First-principles data

formula; case; method; remark; thermodynamically stable charge state for all Fermi levels in the Si0.75Ge0.25 gap [e]
an N dangling bond (backed by two Si) with Se in place of the N near the interface of nitrided SiO2 on Si0.75Ge0.25(110) strained to Si; 0.2 Å into the Si0.75Ge0.25 from interface 2; r2SCAN; "one site in one model; shallow levels aren't counted"; 0.00